Computed values

Compound, Functional, "r(Ga-C), leaving ligand, reactant geometry [angstrom]", Total WMBO to the leaving ligand, Inverse compliance constant of the breaking bond [N/m], Total Bader charge of the departing ligand in the reactant complex [e], Electronic dissociation energy to frozen fragments [kJ mol⁻¹]
gas-phase reaction GaMe2(OEt) → GaMe(OEt) + Me, PBE0-D3(BJ), 1.953, 0.87, 233, -0.40, 354
gas-phase reaction GaH2Me → GaH2 + Me, PBE0-D3(BJ), 1.954, 0.92, 236, -0.41, 360